Computed values

DFT-r2SCAN predicts that substitutional Sc on the La site (Sc_La) in A-La2O3 (most stable geometry for each charge state) (remark: the supercell may bias an open shell's anisotropy; unreliable, as a carrier is only weakly bound; not checked against measurements) has a lowest principal value of the elastic dipole tensor for q = -1, EF = E_VBM (positive = expansive) of -4.1 eV, a median eigenvalue of Pij for q = -1 and EF = Ev (positive = lattice expansion) of -2.9 eV and a largest principal value of the elastic dipole tensor in charge state -1 with the Fermi level at the VBM (positive for lattice expansion) of -2.4 eV.